r2SCAN+SOC run on hexagonal AlCu3La2 (#194), neutral copper vacancy (V_Cu), supercell of 36 atoms finished: density of states within about 0.4 eV of the Fermi level = 0.496 states/eV per atom
GGA-PBEsol run on tetragonal FeRuY2Si2 (#115), lead dopant on a silicon site (Pb_Si), on 1 of 8 sublattice sites finished: density of states within about 0.4 eV of the Fermi level = 0.855 states/eV per atom